According to PBEsol on rescaled r²SCAN geometries, cleavage on the (100) plane of cubic CdTe in F4̄3m (interlayer spacing 1.64 Å at the cut, Te termination on one face and Cd on the other) (remark: not checked against measurements; may be of another magnetic state; the clean faces are a reconstruction, which may need heat to form; may depend on the slab's thickness) has a relaxed work of separation (both faces together, in the 1×1 cell) of 1.925 J/m².
At the HSE06 level, a Li interstitial defect complexed with Zr incorporated on the Si sublattice in α-quartz SiO₂ (lowest-energy configuration for each charge state) (remark: the supercell may bias an open shell's anisotropy; not checked against measurements) shows a slope of the formation energy with tensile biaxial strain in the (001) plane (charge 0) of -253 meV/%, a slope of the formation energy with tensile strain under uniaxial stress along [100] (charge 0, minimum over orientations) of -157 meV/% and a slope of the formation energy with tensile strain under uniaxial stress along [100] (charge 0, maximum over orientations) of -52 meV/%.
At the RPBE//rev-vdW-DF2 level, the reaction MoO2Br2* → MoO2Br* + Br* on Si-terminated Mo3Si(110) precovered with 11.8 O per nm² (1.35 nm² cell) (remark: the surface itself rearranges; the layer rearranges into a higher form than its reference, and a lower one may exist; the layer has a lower arrangement that the search missed; the saddle has no imaginary mode on a rigid slab; the reactant is unbound in this method, so this means little) shows an activation barrier from the adsorbed reactant of 0.37 eV.
According to RPBE + harmonic transition-state theory on rescaled rev-vdW-DF2 geometries and vibrations, inward diffusion of N at the stepped Ru(10-15) surface (the most weakly bound atom of an adsorbed layer of 9.9 N atoms/nm² (10 per cell), with the others left on the surface, from its most stable site on the surface to that up to 2.15 Å deep) (remark: not checked against measurements; metastable, as a structure with two adatoms bonded lies lower; rough, as the saddle is mainly a motion of other atoms; the saddle leads to a state with another adatom moved) has a log10 of the rate constant in s⁻¹ (200 °C) of -3.6, a log10 of the rate constant in s⁻¹ (300 °C) of -0.7 and a log10 of the rate constant in s⁻¹ (400 °C) of 1.4.
At the r²SCAN+rVV10 on rev-vdW-DF2 geometries level, an ordered monolayer of the amine C8H19N (R-NH2 → RNH2*, R = octyl) on clean copper (110) surface (4.46 × 10¹⁴ molecules/cm², 2 per cell) (remark: not checked against measurements; a thicker slab binds a little more weakly) shows a reaction energy per molecule (from the uncoated surface and the gas, negative if favourable) of -1.52 eV.
At the HSE06 (relaxed in HSE06) level, F on O's site in amorphous In-Ga-Zn oxide (In:Ga:Zn = 5:1:3) (remark: a learned potential made the glass; not checked against measurements; some sites trap no further electrons; some of its traps are shallow in r2SCAN, and may ionise in a larger cell) shows a standard deviation over sites of the transition level (+1/-1) of 0.27 eV.
According to r²SCAN+rVV10, a 4-atom Al nanocluster on β-Si₃N₄(101̄0) whose surface holds 4.5 NH₂ and 4.5 NH per nm² (lowest-energy geometry found, no chemical reaction with the support) (remark: this method missed its lab check; may include a change of the surface itself) has a binding energy per atom against isolated adatoms (positive if bound) of 1.14 eV, an energy per atom relative to the bulk metal of 1.31 eV, a binding energy per atom against free atoms (positive if bound) of 2.43 eV and an energy to split into adsorbed clusters of 2 and 2 atoms of 2.40 eV.
At the r²SCAN+rVV10 level, a neutral S atom on C's site in H-passivated diamond(110) (surface cell area 1.07 nm²) (remark: a carrier lies partly on the slab's underside; includes a rearrangement of the surface; the reference's carrier lies at the surface, so it depends on that one's depth) shows a Bader charge of the S atom (in the top atomic layer, without that site's H) of 0.00 e.
According to r²SCAN-D4//ωB97X-D3(BJ), the gas-phase ligand exchange via proton transfer Al(CH₃)₂Cl + CH₃CH(CH₃)OH → Al(CH₃CH(CH₃)O)(CH₃)Cl + CH₄ (remark: the same calculation in ωB97M-V missed its lab check on activation energies) has an activation enthalpy at 298 K (from separated reactants, singlet path) of -44.8 kJ/mol.
According to transition-state theory with Eckart tunneling on PBE0-D3(BJ)//ωB97X-D3(BJ), the exchange reaction SiF₄(g) + SiCl₄(g) → SiClF₃(g) + SiCl₃F(g) (remark: not checked against measurements) has a log10 of the rate constant in cm³ molecule⁻¹ s⁻¹ (100 °C, high-pressure limit) of -38.2, a log10 of the rate constant in cm³ molecule⁻¹ s⁻¹ (200 °C, high-pressure limit) of -33.1, a log10 of the rate constant in cm³ molecule⁻¹ s⁻¹ (300 °C, high-pressure limit) of -29.8 and a log10 of the rate constant in cm³ molecule⁻¹ s⁻¹ (400 °C, high-pressure limit) of -27.4.
At the RPBE//rev-vdW-DF2 level, the reaction Ni(dmap)2* → Ni(dmap)* + dmap* on Ni/Si-terminated NiSi(111) precovered with 3.9 I per nm² (1.54 nm² cell, dmap: 1-dimethylamino-2-propoxide) (remark: the clean surface was searched harder than the layer) shows an energy of the transition state less that on the clean surface, both relative to the gas of 1.79 eV.
According to r²SCAN ΔSCF on r²SCAN+rVV10 geometries, a C atom (in C6H18HfN3; bonded to 3 H and N; one of 6 alike) of the adsorbed product of the step O-H* + Hf(NMe2)4 → O-Hf(NMe2)3* + HNMe2 on TiN(111) with a mixed O/OH termination (O:OH = 2:1) filling all sites of the next N layer (adsorbed at a surface density of 1.08 × 10¹⁴ per cm²) (remark: not checked against measurements; an idealized termination; the product may have lower forms; the hole is probably overscreened in this small cell) has a core-level C 1s binding-energy shift (relative to C bonded to 3 H and N in gaseous Hf(NMe2)4, a mean over 8 such atoms, after adding the adsorbate-free surface's work function) of -1.12 eV and a final-state (screening) part of the C 1s shift (relative to C bonded to 3 H and N in gaseous Hf(NMe2)4, a mean over 8 such atoms, after adding the adsorbate-free surface's work function) of -1.26 eV.
At the r²SCAN level, a free-standing 1.15 nm diameter [100] nanowire of cubic PtAl₂ in Fm3̄m (wire stoichiometry Al₂₄Pt₁₂, 36 atoms in the 1D unit cell, temperature 300 K, axial current flow) (remark: not checked against measurements; partly reconstructed from the ideal cut) shows a ballistic conductance of 5.94 G₀, a ballistic conductance per cross-sectional area of 0.441 ×10¹⁵ S/m², a ratio to the bulk's ballistic conductance per area of 0.478 and a ratio to the bulk's conductivity (at the same constant relaxation time) of 0.257.
According to DD-r²SCAN, Al on Si's site next to Si on C's site in 4H-SiC in P63mc (in its lowest form at each charge) (remark: not checked against measurements) has a transition level above valence band (+1/0) of 0.82 eV, a pressure coefficient of the transition level's height above the valence band (+1/0) of 13 meV/GPa and a pressure coefficient of the transition level's depth below the conduction band (+1/0) of -10 meV/GPa.
At the PBEsol ΔSCF on r²SCAN+rVV10 geometries level, a Ti atom (in Br4Ti; bonded to 4 Br, and to 4 Mo of the surface) of reacted TiBr4 (split into Br2Ti (on Mo) and 2 × Br (on Mo)) on bare Mo(110) (coverage 0.89 per nm²) (remark: not checked against measurements; other products may be lower; less sure for a transition metal in a compound) shows a core-level Ti 2p3/2 binding-energy shift (relative to Ti bonded to 4 Br in gaseous TiBr4, after adding the adsorbate-free surface's work function) of -4.84 eV.
According to r²SCAN ΔSCF, a Ga atom (neighbours O at 1.86, 1.88, 1.95 and 2.17 Å; H at 1.67 Å; nearest metal Ga at 2.94 Å; 1.67 Å from the defect) at an O vacancy holding one H (charge -1; as H on metal; the missing O was bonded to 3 Ga; nearest metals Ga at 1.9 Å, Ga at 2.0 Å, Ga at 2.2 Å, Ga at 3.0 Å and Ga at 3.2 Å) in glassy Ga₂O₃ (remark: not checked against measurements; a learned potential made the glass; metals trap two of the electrons; without the cell's charged background, about 0.2 eV higher per unit of positive charge) has a core-level Ga 2p binding-energy shift (relative to its element's mean in the defect-free film) of -0.34 eV.
According to HSE06, a H interstitial defect complexed with Ti incorporated on the Mg sublattice in B1 MgO (charge q = -1, electron spin 1, symmetry ≈ C_3v) has a net spin on all the H atoms of 0.06 electrons, a net spin on all the Mg atoms of 0.08 electrons, a net spin on all the O atoms of 0.23 electrons and a net spin on all the Ti atoms of 1.63 electrons.
According to HSE06//r²SCAN+rVV10, Br adsorbed on clean GaAs(110), coverage 17.7 nm⁻² (surface unit cell of 1.35 nm²) (remark: a lower structure may exist; a rebuilt layer, which a real surface needn't reach; r2SCAN+rVV10 missed its lab check on level shifts) has a shift of the vacuum level from the unmodified surface (against the potential deep in the slab) of 0.64 eV.
According to G0W0@ωB97X-D3(BJ)//ωB97X-D3(BJ), gaseous Hf(NH3) (name: amminehafnium) (remark: not checked against measurements) has a binding energy of occupied level 1 (counted from the highest, with levels of like energy grouped) of 5.1 eV, a binding energy of occupied level 2 (counted from the highest, with levels of like energy grouped) of 5.5 eV, a binding energy of occupied level 3 (counted from the highest, with levels of like energy grouped) of 6.4 eV, a binding energy of occupied level 4 (counted from the highest, with levels of like energy grouped) of 13.3 eV, a binding energy of occupied level 5 (counted from the highest, with levels of like energy grouped) of 18.0 eV and a binding energy of occupied level 6 (counted from the highest, with levels of like energy grouped) of 29.1 eV.
At the r²SCAN level, Ru substituting for Si at the coincidence interface of C54 TiSi2(001) with Ti-terminated TiN(111) (one solute atom per 1.38 nm², matched at 7:19 surface cells, rotated by 4.2°, TiN strained by -3.1% and -3.6%, with a the shortest axis and c the longest) (remark: this method missed its lab check; an idealized interface, with no sites tried inside the TiN; may depend strongly on the coverage; the host has moments that may be an artifact; the interface was relaxed in a higher electronic state; the conductor would break within itself first) shows a Rice-Wang change in the work of separation per solute atom (negative if embrittling) (solute on the TiN fracture surface) of 1.66 eV and a change in the work of separation per area (solute on the TiN fracture surface) of 0.19 J/m².
According to HSE06 (relaxed in HSE06), interstitial F in amorphous In2O3 (at a site where it rests at charge -1 as a fluoride ion, with F bonded to In at 2.30 Å, In at 2.33 Å, In at 2.35 Å, Fermi level at the conduction band minimum, against ½F2) (remark: a learned potential made the glass; not checked against measurements; one site in one model) has a formation energy (charge -1) of -2.59 eV.
At the ωB97M-V/SMD//B3LYP-D4 level, the second transition state in the aqueous cleavage of the Si-Si bond of SiF3-Si(SiH3)2GeH3 (a cluster model of SiGe) by F⁻ (3 further explicit waters, etchant at 1 mol/L, associative path; at this point: Si-O forms) shows a Si-Si Wiberg bond order (bond to the leaving group) of 0.83, an intrinsic atomic orbital charge on the central Si of 1.72 e, an intrinsic atomic orbital charge on the leaving Si of -0.22 e and a Si-O Wiberg bond order (forming bond) of 0.11.
According to r²SCAN on r²SCAN+rVV10 geometries, a free-standing (112) slab of tetragonal (P42/nmc) ZrO₂ with 8 cation layers (indexed with a = 3.6 Å, b = 3.6 Å, c = 5.2 Å, O adatoms in a peroxo configuration, 3 per 37 Å² cell on each face) (remark: not checked against measurements; the bare film is only metastable) has an energy change from the bare film (per O added as a peroxide, taking up O2, negative if favorable) of 0.356 eV.
According to r²SCAN, an In atom (bonded to 6 O; 3.98 Å from the defect) at an O vacancy holding one H (charge -1; as H on metal; the missing O was bonded to 1 In, 2 Ga and 1 Zn; nearest metals Zn at 1.9 Å, Ga at 1.9 Å, In at 2.5 Å, Ga at 2.9 Å and Ga at 3.1 Å) in glassy InGaZnO₄ (remark: not checked against measurements; a learned potential made the glass; it may ionize in a larger cell; metals trap two of the electrons, and in HSE06 such forms are almost never as stable as charge +1; includes a lasting rearrangement of the glass; without the cell's charged background, about 0.2 eV higher per unit of positive charge; with the core hole its sign may differ) has an initial-state In 1s binding-energy shift (relative to its element's mean in the defect-free film) of 0.74 eV and an initial-state In 1s binding-energy shift (relative to the same atom without the defect) of 0.00 eV.
According to DD-r²SCAN, a H interstitial defect complexed with an O monovacancy in baddeleyite-type HfO₂ (O sublattice position coordinated by 3 Hf atoms, mean separation 2.08 Å, total spin magnetization 1 μB (charge state +2), 0 μB (charge state +1), metastable state of the +2 defect) (remark: one charge is never the lowest (negative U); the pair isn't bound at some charges; the carrier changes its orbital on the way; the host also self-traps holes; from an extrapolated curve; such barriers missed their lab check, and real ones can be far lower) has a classical capture barrier from the configuration-coordinate curves (hole capture at charge +1) of 0.08 eV.
According to r²SCAN, Mo at the W(001)/TiN(001) coincidence interface (most compressed W site, solute density 1/0.80 nm⁻², coincidence cell 8:9, twist 45°, ε(TiN) = -0.2%, -0.2%) (remark: not checked against measurements; an idealized interface, with no sites tried inside the TiN) has a segregation energy from a substitutional site in bulk W (negative if bound) of -0.35 eV.
According to r²SCAN on a learned potential's geometries, an excess boron atom in a-Ti₃₅Al₁₅N₅₀ (averaged over cells) (remark: a learned potential made the glass; too high, as those sites weren't relaxed in DFT) has a median energy of its other sites above the most stable of 2.82 eV.
According to PBEsol ΔSCF on HSE06 geometries, an N atom (bonded to 4 Ga at 1.94 to 1.97 Å; 5.1 Å from the defect's centre; 1.0 Å into the Al0.25Ga0.75N from the interface at the Ga face (0001) of GaN) at an N vacancy (charge +1; 6.1 Å into the Al0.25Ga0.75N from the interface at the Ga face (0001) of GaN) in a stack of commensurately strained Al₀.₂₅Ga₀.₇₅N on (0001) GaN (remark: atoms' shifts narrowly missed their lab check; one small model of the interface; the alloy is an ordered stand-in) has a core-level N 1s binding-energy shift (relative to the same atom without the defect) of 0.32 eV, an initial-state part of the N 1s shift (relative to the same atom without the defect) of 0.35 eV and a final-state (screening) part of the N 1s shift (relative to the same atom without the defect) of -0.03 eV.
According to r²SCAN+rVV10, antiferroelectric orthorhombic (Pbca) Hf₀.₅Zr₀.₅O₂ doped with nitrogen at 3.12% of the anion sites and compensated by vacancies at 1.56% of the oxygen sites (0% biaxial strain relative to the polar phase's (111) plane, lowest-energy orientation for this phase, one Hf₁₆Zr₁₆O₆₁N₂ SQS cell) (remark: not checked against measurements) has a calculated band gap (counting any defect levels) of 3.66 eV.
At the ωB97M-V/C-PCM//B3LYP-D4 level, the aqueous oxidation of the Si-H bond of SiH3-H by peracetic acid with HF (microsolvated by 3 additional waters, 1 M etchant with its components preassociated, oxidation in a single step) (remark: this method missed its lab check) shows a Gibbs energy of the reactant complex relative to the separated reactants (25 °C) of 25.3 kJ/mol, a Gibbs energy of the transition state relative to the separated reactants (Si-O forms, H-O forms, Si-H breaks, O-O breaks and 4 H transfers, 25 °C) of 151.1 kJ/mol and a Gibbs energy of the product complex relative to the separated reactants (25 °C) of -401.5 kJ/mol.
At the HSE06 at r²SCAN's lattice level, a H interstitial defect complexed with an O monovacancy in zircon-type ZrSiO₄ (charge +1, Cs symmetry, local vibrational mode: the highest of 2, mainly a stretch of Si-H) (remark: the H fills the vacancy; rough, as the stretch pulls hard on its neighbours) shows a harmonic wavenumber of 2045 cm-1.
According to r²SCAN+rVV10, anatase TiO2 with 1 Dy for Ti and 1 Ta for Ti in 16 formula units (lowest arrangement found, stress-free, space group P1, the ideal anatase cell's axes a ≤ b) (remark: not checked against measurements) has a lattice constant a of 3.806 Å, a lattice constant b of 3.808 Å, a lattice constant c of 9.718 Å, a volume per formula unit of 35.21 Å³ and a largest deviation of a cell angle from 90° of 0.4 degrees.